Calculated properties

* Cu3MgSr2As4 (C222, orthorhombic), Au_Cu defect (5-fold site), 1 in 9: GGA-PBEsol energy of substitution 0.23 eV
* CoFe2Ge(110) surface (F-43m, cubic), 6.0 Å film: HSE electronic density of states near the Fermi level (within about 0.2 eV) 0.244 states/eV per atom, spin polarization near EF -10.48 %, largest local spin magnetic moment μ_spin 3.223 Bohr magnetons